WMoS2Se2 (#187), neutral Se_S, supercell of 24 atoms | PBE+D3(BJ) | mean radial shift ⟨Δr⟩ of the defect's first neighbours (negative if inward): 0.025 Å | largest displacement magnitude among host-lattice atoms: 0.026 Å
ScGaAl2P4 (#123), neutral Vac_P (next to 4 Al, 1 Ga and 1 Sc), +3% biaxial strain in the (001) plane, 32-atom supercell | r2SCAN | mean radial shift ⟨Δr⟩ of the defect's first neighbours (negative if inward): 0.185 Å | largest displacement magnitude among host-lattice atoms: 0.222 Å
RuPd2NiGe2 (#115), neutral Ru_Ni, supercell of 24 atoms | PBEsol | mean radial shift ⟨Δr⟩ of the defect's first neighbours (negative if inward): 0.078 Å | largest displacement magnitude among host-lattice atoms: 0.136 Å
CaCrO4 (#141), neutral Vac_O, supercell of 36 atoms | PBE | mean radial shift ⟨Δr⟩ of the defect's first neighbours (negative if inward): 0.320 Å | largest displacement magnitude among host-lattice atoms: 0.323 Å